First-principles data

Within r2SCAN+rVV10, KNa2ScCl6 (space group R3) is found to have an atomic volume of 26.1 Å^3/atom.
Within r2SCAN, Cu₇AgAu₄ (space group C2/m) is found to have an atomic volume of 14.5 Å^3/atom.
Within r2SCAN, LaCu₂Al₃ (space group P6/mmm) is found to have an atomic volume of 17.6 Å^3/atom.
C₇H₈O₃S (space group P2₁2₁2₁) was studied in r2SCAN+rVV10, where its atomic volume equals 9.2 Å^3/atom.